We ran HSEsol on Br3 I3 Rb2 Sn1 [Fmm2] (on the lattice of Cs2SnBr3I3) and found that its calculated lowest direct band-gap energy E$_{dir}$ is 1.324 eV.
When Gd1 La1 O2 S1 [P3m1] (-1.5% uniaxial strain along [11-20]) is calculated with MACE-MPA-0 (machine-learned potential), the strain energy is 1.653 meV/atom and the uniaxial stress (tension positive) is -1.900 GPa.
When Ge1 Hf1 O8 Zr2 [P2/m] is calculated with RPBE (remark: doubtful: it includes the strain energy of another functional's geometry), the heat of formation is -2.67 eV/atom.
We ran AM05 on Fe2 O6 Sr1 Ti1 [R32] (remark: not the ground state) and found that its magnetization M is 0.60 Bohr magnetons per atom.
When Se8 Sn3 Ta1 [P2/m] (+0.5% biaxial strain in the (010) plane) is calculated with r2SCAN+D3(BJ), the maximum first-shell bond length around tin is 2.779 angstrom and the out-of-plane strain normal to (010) is -0.147 %.
When Al7 Pt1 [R$\bar{3}$m] is calculated with EAM (force field) (remark: doubtful: it relaxed to a cell whose proportions differ from the given one's by over 8%), the VRH shear modulus G is 33.59 GPa, the Hill-averaged Young's modulus is 89.26 GPa, the C$_{11}$ is 157.7 GPa, the C$_{12}$ is 78.71 GPa, the C$_{13}$ is 60.79 GPa and the C$_{33}$ is 97.48 GPa.
We ran HSE06 hybrid DFT on a two-dimensional crystal of MoTe$_{2}$ (molybdenum(IV) telluride) (-0.5% biaxial strain in its plane) and found that its EA is 3.60 eV.
We ran PBE+D3(BJ) on Mo1 Nb1 Se8 W2 [P$\bar{6}$m2] (-3% biaxial strain in the (0001) plane) and found that its out-of-plane strain normal to (0001) is 1.300 %.
When Be2 Cl1 N2 Y1 [P$\bar{6}$m2] (+1.6% biaxial strain in the (0001) plane, other dimensions held) is calculated with GW (G₀W₀@PBE), the calculated band gap E$_{g}$ is 2.63 eV.
When O6 Si2 Ti1 [C2] is calculated with DFT (PBE), the mean atomic volume is 15.3 Å³/atom.
When V1 W1 [R$\bar{3}$m] is calculated with DFT (PBEsol), the mass per unit volume is 13.56 g/cm³, the mean nearest-neighbour (NN) spacing is 2.624 angstrom, the a-axis length is 8.713 angstrom and the unit-cell edge length c is 5.247 angstrom.
When RuCoIrPtSi8 [Pmm2] (-2.4% biaxial strain in the (001) plane) is calculated with r2SCAN meta-GGA, the average DOS within approximately ±0.4 eV of the Fermi level is 0.333 states/eV per atom, the strain energy is 7.056 meV/atom and the average in-plane stress (σ$_{xx}$ + σ$_{yy}$)/2 (tensile > 0) is -2.583 GPa.